Calculated properties

| Formula | Space group | Functional | Calculated band-gap energy [eV] |
|---|---|---|---|
| Sr(SH)Cl | C2/m | HSE06 | 5.06 |
| Cs₂ReI₆ | Fm3̄m | HSE06 | 2.05 |
| BaPd₂Si | Pnma | r²SCAN | 0.00 |
| Ir₆Zn₅Sn | Immm | HSE06 | 0.00 |